Calculated properties

Compound & Space group & Case & Theory & Electron work function [eV] \\
\hline
Ag3ZrTe4 & P-43m & (100) surface & r2SCAN+rVV10 & 5.1 \\